First-principles data

1. monoclinic CrV2O6 (chromium vanadium oxide) [Pc, no. 7]: r2SCAN+U E_above_hull 30 meV per atom, theoretical density 4.64 g cm⁻³
2. CaAg2(CO3)2 [R-3]: HSE06 calculated band gap E_g 3.29 eV
3. triclinic Ba2YGaS5 (barium yttrium gallium sulfide) [P-1, no. 2]: r2SCAN+rVV10 elastic stiffness constant C45 -1.4 GPa, elastic stiffness constant C46 -2.4 GPa, elastic stiffness constant C56 0.9 GPa
4. triclinic Ni2AuSe4 (nickel gold selenide) [P-1, no. 2]: r2SCAN reflectivity (450 nm) 32 %, reflectivity (550 nm) 42 %, reflectivity (633 nm) 47 %, reflectivity (650 nm) 47 %
5. Nb5Mo4Ru [P4/mmm], 99Ru Mössbauer spectrum: r2SCAN ruthenium isomer shift referenced to metallic ruthenium -0.02 mm/s, Ru Mössbauer quadrupole coupling constant e²qQ -0.42 mm/s, principal component of the electric field gradient at the ruthenium site -5.47 ×10²¹ V/m², Ru quadrupolar asymmetry parameter η_Q 0.00
6. MgNiRuSn [F-43m]: r2SCAN elastic stiffness constant C11 198 GPa, elastic stiffness constant C12 130 GPa, elastic stiffness constant C44 95.3 GPa
7. CsAgZrS3 [P21/m]: r2SCAN+rVV10 principal component of the electric field gradient at the zirconium site -5.15 ×10²¹ V/m², Zr quadrupolar asymmetry parameter η_Q 0.68, absolute value of the nuclear quadrupole coupling constant of zirconium 21.9 MHz, highest ν_NQR(Zr) 6.11 MHz
8. orthorhombic intermetallic Pt3In2Sn [Cmcm, no. 63]: r2SCAN mean atomic volume 20.3 Å^3/atom
9. tetragonal intermetallic ScZr4Pd5 [P4/mmm, no. 123]: r2SCAN ratio of absorption cross-section to particle volume for a small sphere suspended in water at wavelengths of 400 to 700 nm 30 μm²/μm³, ratio of absorption cross-section to particle volume for a small sphere suspended in water at wavelengths of 700 to 1350 nm 4.1 μm²/μm³
10. hexagonal K6Na3AlSb4 (potassium sodium aluminum antimonide) [P6_3/mmc, no. 194]: r2SCAN + spin-orbit coupling r2SCAN E_g w/ SOC 1.22 eV
11. triclinic MoRe2Te4 (molybdenum rhenium telluride) [P1, no. 1]: r2SCAN+rVV10 mean Mo Bader volume 14.4 Å^3, mean Re Bader volume 16.4 Å^3, mean Te Bader volume 32.3 Å^3
12. orthorhombic BaSrNp2O6 (barium strontium neptunium oxide) [Cmmm, no. 65]: r2SCAN+U absolute value of the nuclear quadrupole coupling constant of strontium 67.5 MHz, highest ν_NQR(Sr) 10.6 MHz